Simulation summary

We ran r2SCAN on ScIrAu2 (P4/mmm) and found that its cell volume per atom is 16.6 Å³ per atom.
We ran r2SCAN on La2MgCoZn (P4/mmm) and found that its cell volume per atom is 26.2 Å³ per atom.
When Ca2TaWO6 (P2_1/m) is calculated with r2SCAN+U, the net magnetic moment μ is 0.00 μB per atom.
When Co3Pt (I4/mmm) is calculated with r2SCAN, the n(Co 3d) per atom summed over filled states is 7.7, the normalized first moment of the occupied Co 3d projected density of states about EF is -2.86 eV, the n(Pt 5d) per atom summed over filled states is 9.1 and the normalized first moment of the occupied Pt 5d projected density of states about EF is -4.13 eV.